DFT results

formula & case & method & remark & infrared band strength per cell for out-of-plane polarisation [km/mol] \\
\hline
α-cristobalite SiO$_{2}$(101) slab bearing 4.9 single silanols (≡Si-OH) per square nanometer of surface & band of the Hf-N stretch of NH bonded to Hf and N (mixed with the motion of the slab's own bonds; one mode per cell) at the reacting site after the step O-HfCl3* + Me2NNH2 → O-HfCl2(NHNMe2)* + HCl (earlier: HfCl4 binds at O-H and loses Cl as HCl), 1.6 nm² supercell & DFT (PBEsol) & not checked against measurements; the product may have lower forms; less sure, as it couples to atoms that were held & 16 \\